First-principles data

Q: What does LAK on r2SCAN geometries give for an O atom (bonded to 1 In, 1 Ga and 1 Zn at 1.81 to 2.09 Å) in a-InGaZnO₄ (cooling rate 3 K/ps) (pristine, quenched model 1) (remark: such values missed their lab check; a learned potential made the glass)?
A: The C_Q(¹⁷O) is 4.63 MHz.

Q: What does HSE06 on r2SCAN geometries give for an O atom (bonded to 2 Ga and 1 Zn; 2.52 Å from the defect) at interstitial H (charge -1; as H on metal; nearest metals Ga at 1.6 Å, Zn at 2.1 Å, Ga at 2.7 Å, Ga at 3.1 Å and Ga at 3.2 Å) in amorphous In-Ga-Zn oxide (In:Ga:Zn = 1:2:1) (remark: such values missed their lab check; a learned potential made the glass; usually not the lowest form at this charge; includes a lasting rearrangement of the glass)?
A: The C_Q(¹⁷O) is 5.26 MHz.

Task: estimate the HSE06 on r2SCAN geometries result for an O atom (bonded to 1 In and 2 Zn; 3.67 Å from the defect) at interstitial H (charge +1; as a hydroxyl; nearest metals Ga at 2.4 Å, Ga at 2.4 Å, In at 2.9 Å, In at 3.1 Å and Ga at 3.1 Å) in amorphous In-Ga-Zn oxide (In:Ga:Zn = 2:2:1) (remark: such values missed their lab check; a learned potential made the glass).
Answer: C_Q(¹⁷O) 5.57 MHz